Crystal; Symmetry; System; Method; Remark; Result
EuNiGe3; I4mm; (100) surface, 6.4 Å film; r²SCAN; -; surface energy 0.90 J/m2
PdAg; P-6m2; (11-20) surface, 8.4 Å film; PBEsol; -; calculated band gap 0.00 eV
Al3Ru8Ti5; P2/m; neutral vacant titanium site (Va_Ti) (next to 1 Al, 8 Ru and 5 Ti), supercell size: 32 atoms; PBEsol; -; density of states within about 0.4 eV of the Fermi level 0.664 states/eV per atom
terbium dodecaboride (TbB12); Fm-3m; (001)-oriented surface, 7.4 Å slab; HSE06; doubtful: it includes the strain energy of another functional's geometry; surface energy 3.52 J/m2
ZnHgCdSe3; P3m1; -; HSE12s; -; "calculated widest gap near the Fermi level 0.939 eV; calculated gap between filled and empty levels 0.939 eV"
SnGe; P-1; -; revTPSS; -; density of states within about 0.4 eV of the Fermi level 0.074 states/eV per atom
Sc3HfC2S2; P3m1; -; OFR2; -; density of states within about 0.4 eV of the Fermi level 0.266 states/eV per atom
PdHF6; C2/m; neutral F vacancy (2-fold site), 32-atom cell, from the pure elements; rVV10; -; defect formation energy 2.40 eV